First-principles data

## orthorhombic Au3K2 (100) surface [#71], 7.3 Å thick
optB86b-vdW results
remark: doubtful: it includes the strain energy of another functional's geometry
E_surf: 0.5 J/m^2

## InGaAsSb [P3m1], (11-20) surface, 4.4 Å film
GGA-PBE results
E_surf: 0.2 J/m^2

## orthorhombic AlN4PSc2Y2 (010) surface [#44], 9.1 Å thick
GGA-PBE results
remark: doubtful: it includes the strain energy of another functional's geometry
E_surf: 0.8 J/m^2

## tetragonal CeP2Rh2 (100) surface [#129], 6.2 Å thick
WC results
remark: doubtful: it includes the strain energy of another functional's geometry
E_surf: 1.4 J/m^2

## cubic CoMn (110) surface [#221], 7.9 Å thick
MEAM (force field) results
E_surf: 1.7 J/m^2

## MnP-type platinum silicide (010) surface, 5.5 Å thick
SevenNet-l3i5 (machine-learned potential) results
E_surf: 1.3 J/m^2

## monoclinic AgCuS2 (010) surface [#14], 9.5 Å thick
PBE+D3(BJ) results
remark: doubtful: it includes the strain energy of another functional's geometry
E_surf: 1.0 J/m^2

## rhombohedral LuORbS (11-20) surface [#160], 7.4 Å thick
PBE+D3(BJ) results
remark: doubtful: it includes the strain energy of another functional's geometry
E_surf: 0.5 J/m^2

## Ga3PAsSb [P3m1], (11-20) surface, 8.1 Å film
GGA-PBEsol results
E_surf: 0.6 J/m^2

## orthorhombic yttrium oxide (010) surface [#56], 18.2 Å thick
MACE-MPA-0 (machine-learned potential) results
E_surf: 0.5 J/m^2
lab value: Y2O3 (cubic, Ia-3): mean surface energy 1.66 J/m² (surface enthalpy)

## rhombohedral In2PSb (11-20) surface [#160], 8.8 Å thick
PBE+D3 results
remark: doubtful: it includes the strain energy of another functional's geometry
E_surf: 0.5 J/m^2

## Al2GaP2As [Imm2], (010) surface, 7.9 Å film
RPBE+D3 results
remark: doubtful: it includes the strain energy of another functional's geometry
E_surf: 1.0 J/m^2